Simulation summary

When ordered Hf0.5Ti0.5O2 [No. 5] (+2% biaxial strain in the (001) plane) is calculated with LDA, the calculated smallest direct gap is 2.989 eV.